Computed values

DFT (PBEsol) gives Sc₂InAl₂N₅ (I4/mmm) (uniaxially strained by -1% along [001]) a volume of 10.5 Å³ per atom.
PET-OMAD-S (machine-learned potential) predicts that In₅GaAs₆ (Pm) has an energy of formation of -0.21 eV per atom.